Calculated properties

* β-Si3N4(0001) with 6.0 OH and 6.0 NH per nm², butanal adsorbed, 1.50 nm² cell, gas at 10 Pa: transition-state theory on r2SCAN+rVV10 (remark: not checked against measurements; the slab has a lower form) log₁₀ of the equilibrium fractional surface coverage of the undissociated molecule at 250 °C, reactions excluded -5.9
* dried amorphous SiO$_2$ surface exposing strained Si sites (free OH density 1.4 nm⁻²), aniline adsorbed, 1.45 nm² supercell, gas pressure 10 Pa: transition-state theory on r2SCAN+rVV10 (remark: not checked against measurements; one patch of a glass that a learned potential made; the slab has a lower form) log₁₀ of the equilibrium fractional surface coverage of the undissociated molecule at 250 °C, reactions excluded 0.0